Computed values

crystal; space group; case; method; remark; result
amorphous In-Ga oxide (In:Ga = 1:5); -; "O atom (bonded to 1 In and 2 Ga; 2.77 Å from the defect) at an O vacancy holding one H (charge -1; as H on metal; the missing O was bonded to 3 Ga; nearest metals Ga at 1.8 Å, Ga at 1.8 Å, Ga at 2.0 Å, Ga at 3.3 Å and Ga at 3.6 Å)"; LAK on r²SCAN geometries; "such values missed their lab check; a learned potential made the glass; metals trap two of the electrons, and in HSE06 such forms are almost never as stable as charge +1"; electric quadrupole coupling constant C_Q of the O-17 nucleus 5.94 MHz
Pd2 Si1; P6̄2m, No. 189; W diffusion by exchange with a vacancy, occupying the Pd lattice site, associated with a missing Pd atom; PBEsol on r²SCAN geometries; the same calculation in r2SCAN missed its lab check; activation energy of diffusion at a fixed vacancy concentration 1.49 eV
C on Ga's site with added H near the interface of Si3N4 on the polar faces of GaN; -; 3.7 Å deep in GaN, interface 1, Ga-face (0001) GaN/Si₃N₄; r2SCAN; "one site in one model; the passivant doesn't stay bonded at the defect; the same calculation in HSE06 missed its lab check"; ε(+2/0) − E_VBM, GaN 1.44 eV
amorphous HfO2 with 6.7 OH per nm²; -; "band of the O-H stretch of hydrogen-bonded OH bonded to two Hf (the lower in wavenumber of 2 such; one mode per cell) at the reacting site after the step O-H* + O-HfCl3* → (O)2HfCl2* + HCl (earlier: HfCl4 binds at O-H and loses Cl as HCl), 1.2 nm² cell"; rev-vdW-DF2; "one small patch, and a learned potential made the glass; the product may have lower forms"; ⟨d⟩ of the stretching bonds 0.986 angstrom
surface-bound NO on the (100) facet of rhodium; -; cell cross-section 1.16 nm^2; RPBE//rev-vdW-DF2; -; "E_ads per adsorbate at 12.0 nm⁻² (average, negative = bound) -1.74 eV; E_ads per adsorbate at 13.8 nm⁻² (average, negative = bound) -1.58 eV"
Al3 Ti1; I4/mmm, No. 139; isolated 0.91 nm thick (112) slab, D0_22 structure, 4 atomic layers thick; r2SCAN; magnetic here, unlike the bulk, perhaps spuriously; "relaxed interlayer distance between layers 1 and 2 from the top 2.276 angstrom; relaxed interlayer distance between layers 2 and 3 from the top 2.303 angstrom; relaxed interlayer distance between layers 3 and 4 from the top 2.276 angstrom"
SiH2(NHtBu)2 adsorbed on bare bixbyite In2O3(111); -; coverage 0.56 per nm², reacted: split into SiC8H21N2 (on In and O) and H (on O), 1 Si-H and 1 N-H bonds opened and 1 N-H bond formed; rev-vdW-DF2//r²SCAN+rVV10; "not checked against measurements; electrons probably enter the slab's conduction band, so it's sensitive to the cell and method; other products may be lower"; adsorption energy of the reacted state relative to the gas-phase molecule (negative if exothermic) -4.14 eV
tetragonal (P42/nmc) ZrO2 with Sr on 6.25% of the cation sites and Ta on 12.5% of the cation sites; -; stress-free, one quasi-random Zr26Ta4Sr2O64 cell; r²SCAN+rVV10; "this method missed its lab check; the tetragonal cell is distorted, and is tetragonal only on average"; total energy relative to the ferroelectric orthorhombic phase (Pca21) 8.9 meV per formula unit
amorphous Ga-Zn mixed oxide with a molar Ga-to-Zn ratio of 1:1; -; "O atom (bonded to 2 Ga and 2 Zn; 2.73 Å from the defect) at an O vacancy (charge +2; the missing O was bonded to 4 Zn; nearest metals Zn at 1.8 Å, Zn at 2.1 Å, Zn at 2.4 Å, Zn at 2.5 Å and Ga at 3.0 Å)"; LAK on r²SCAN geometries; "such values missed their lab check; a learned potential made the glass"; electric quadrupole coupling constant C_Q of the O-17 nucleus 2.93 MHz
wurtzite AlN; -; point defect Nᵢ, q = -3, point group Cs; RPBE at r²SCAN's lattice; -; shortest N–Al bond length at the defect 1.792 angstrom
Y/Cl co-substituted polar orthorhombic ZrO₂, Y at 6.25% of the cation sublattice and Cl at 3.12% of the anion sublattice; -; fully relaxed, one Zr₃₀Y₂O₆₂Cl₂ special quasirandom structure (SQS), single-domain, x_1 along the long axis and x_3 along P, with P referenced to fluorite; PBEsol; not checked against measurements; "elastic modulus C44 75 GPa; elastic modulus C55 79 GPa; elastic modulus C66 109 GPa"
W substituting for Ni at the Σ3 (112)[1-10] symmetric tilt grain boundary in CsCl-type NiAl; -; 1.24 solute atoms per nm²; r2SCAN; not checked against measurements; ΔE_seg, most stable site, referenced to the like site in bulk NiAl (negative for binding) -0.47 eV
Be-doped AlAs (F-43m, 6.8×10²⁰ cm⁻³, 3.12% of Al sites substituted); -; periodically doped with neutral impurities, r2SCAN cell parameters from before doping, excluding SOC; r2SCAN; not checked against measurements; "ΔE_VBM (doped minus undoped, host cores aligned) 0.083 eV; unfolded spectral weight of the valence band maximum 99 %; atom-projected weight of Be at the valence band edge EV 0.9 %; conduction-band shift ΔEc relative to the undoped crystal, aligned at the host cores 0.067 eV; retained spectral weight at the conduction band minimum (CBM) 100 %; Be contribution to the conduction band minimum 0.9 %"
tungstenite (WS₂); P6₃/mmc, No. 194; (Ta_W–V_S) defect complex, 2H polytype, at the measured lattice, charge -1, atom: W with 5 S at 2.38 to 2.40 Å and 1 Ta at 3.04 Å, 2.4 Å from the defect; r2SCAN; -; "ground-state partial charge on tungsten from Bader analysis 1.06 e; Bader charge difference Δq of W (defective minus pristine crystal) -0.30 e"
WF₆ precursor or reactant on an unpassivated monoclinic ZrO₂(001) surface; -; coverage 0.93 per nm², reacted: split into WOF4 (with O from the surface, on O and Zr) and 2 × F (on Zr), 2 W-F bonds opened; RPBE-D3//r²SCAN+rVV10; "not checked against measurements; the surface is metastable, as it has a lower form; other products may be lower"; adsorption energy of the reacted state relative to the gas-phase molecule (negative if exothermic) -4.21 eV
HF/HCl attack on the Si–N bond of Si(OSiH₃)₂(NH₂)–NHSiH₃ (SiON cluster model) in water; -; 3 more waters included explicitly, 1 mol dm⁻³ etchant with its components already associated, proceeds associatively; r²SCAN-D4/SMD//B3LYP-D4; "this method missed its lab check; probably overstates the barrier, as another protonated group would leave first; another path, with a much lower barrier, may be taken instead; ωB97M-V's Si-N barriers are far below those from measured etch rates"; "maximum Gibbs energy rise from the reactants or any minimum to a later transition state at 25 °C 30.4 kJ/mol; log10 of the Eyring rate constant per bond (s⁻¹) at 25 °C and 1 M preassociated etchant 7.5"
Mn-doped InP (F-43m, 6.1×10²⁰ cm⁻³, 3.12% of In sites substituted); -; periodic charge-neutral dopants, lattice of the undoped crystal from vdW-corrected r2SCAN (rVV10), site point group -43m, no spin-orbit coupling; r2SCAN; "not checked against measurements; the mass is rough, as the band is strongly mixed"; carrier group velocity at the Fermi surface divided by that of the pristine host band, corrected for the array's zone folding 0.93
an extra Mg atom in amorphous SrTiO3; -; Fermi level at mid-gap; DD-PBE0 on r²SCAN geometries; "not checked against measurements; a learned potential made the glass"; thermodynamically stable charge state 2 e
zb-AlN:Sr,Ti with Sr on 12.5% and Ti on 12.5% of cation sites; -; stress-free, Al₃₆Sr₆Ti₆N₄₈ SQS supercell, one configuration; PBEsol; not checked against measurements; unit-cell edge length a 4.537 angstrom
amorphous Ta2O5 with 4.7 OH per nm²; -; "reaction O-H* + O-AlCl2* → (O)2AlCl* + HCl (later ligand exchange; following O-H* + AlCl3 → O-AlCl2* + HCl; the grafted Al is bonded to one O and two OH of the surface), 1.27 nm² cell"; transition-state theory on RPBE//r²SCAN+rVV10; "r2SCAN+rVV10 missed its lab check on barriers; one patch of a glass that a learned potential made; the products lie above the transition state"; "log10 of the rate coefficient for crossing the barrier, in s⁻¹, at 100 °C 2.3; log10 of the rate coefficient for crossing the barrier, in s⁻¹, at 200 °C 4.6; log10 of the rate coefficient for crossing the barrier, in s⁻¹, at 300 °C 6.1; log10 of the rate coefficient for crossing the barrier, in s⁻¹, at 400 °C 7.1"
initially unpassivated GaAs(110) with chlorine adsorbed to an areal density of 3.0 atoms/nm²; -; removal of one surface atom as AsCl3(g), 1.35 nm^2 surface supercell; r²SCAN+rVV10; "not checked against measurements; a rebuilt layer, which a real surface needn't reach; an upper bound"; ΔE_removal at the most favorable site found, with any ligands drawn from the surface 4.91 eV
amorphous In-Ga-Zn oxide (In:Ga:Zn = 5:1:3); -; "O atom (bonded to 2 In, 1 Ga and 1 Zn; 3.07 Å from the defect) at an O vacancy with one H 2.5 Å away (charge -1; as H on metal; the missing O was bonded to 2 In, 1 Ga and 1 Zn; the metals nearest to the vacant site are In at 1.8 Å, In at 1.9 Å, In at 2.7 Å, In at 3.3 Å and Ga at 3.6 Å)"; LAK on r²SCAN geometries; "such values missed their lab check; a learned potential made the glass; it may ionize in a larger cell; metals trap two of the electrons, and in HSE06 such forms are almost never as stable as charge +1"; electric quadrupole coupling constant C_Q of the O-17 nucleus -3.37 MHz
Y atom dissolved interstitially in amorphous LaAlO₃; -; q = +2, midgap Fermi level, mean over the most stable site in each supercell; DD-PBE0 on r²SCAN geometries; "not checked against measurements; a learned potential made the glass; charge or spin leaves the guest in some cells"; solution energy with a gas-phase Y atom as reference -7.37 eV
Ge(100)-(2×1), with one OH and one H on each dimer, and every OH on the same side of the row; -; "surface O atom (bonded to H and Ge, and to Hf of the adsorbate; level with the adsorbate-free surface's top heavy atom; one of 2 alike) beside intact adsorbed HfCl4, coverage 0.78 per nm²"; r²SCAN ΔSCF on r²SCAN+rVV10 geometries; "its lab check passed, but had no case like this; at best metastable, as a reacted form is lower"; binding energy Eb of the oxygen 1s level with respect to the vacuum level of the surface without adsorbates (calibrated to one measured line) 536.81 eV